Simulation summary

formula & system & functional & remark & energy of the transition state less that on the clean surface, both relative to the gas [eV] \\
\hline
CH$_{3}$OH* → CH$_{3}$O* + H* on Cp-precovered Ru(10$\bar{1}$5) (1.8 Cp/nm²) & cell cross-section 1.69 nm^2 & optB88-vdW//rev-vdW-DF2 & the same calculation in rev-vdW-DF2 missed its lab check on clean surfaces' barriers; the clean surface's cell may differ in width & 0.31 \\